Computed values

crystal  system  theory  remark  result
α-cristobalite SiO2(101) with 4.9 single silanols per nm²  surface O atom (bonded to Si, and to Al of the adsorbate; 0.3 Å below the adsorbate-free surface's top heavy atom) beside the adsorbed product of the step O-AlMe(OiPr)* + O3 → O-Al(OiPr)(OOOMe)* (earlier: AlMe2(OiPr) monomer binds at O-H and loses Me as CH4), coverage 0.61 per nm²  PBEsol ΔSCF on r²SCAN+rVV10 geometries  its lab check passed, but had no case like this; the product may have lower forms  core-level O 1s binding energy (from the vacuum level of the adsorbate-free surface, calibrated to one measured line) 537.16 eV; core-level O 1s binding-energy shift (relative to the substrate's own line) -0.79 eV
amorphous InGaZnO4 of low density (4.75 g/cm³)  O atom (bonded to 2 Ga and 1 Zn; 3.02 Å from the defect) at an O vacancy holding two H (charge +2; as one H on metal and a hydroxyl; the missing O was bonded to 2 In and 1 Ga; nearest metals Ga at 1.7 Å, In at 2.0 Å, In at 2.4 Å, Ga at 3.3 Å and Zn at 3.8 Å)  LAK on r²SCAN geometries  such values missed their lab check; a learned potential made the glass  quadrupole coupling C_Q of ¹⁷O 5.24 MHz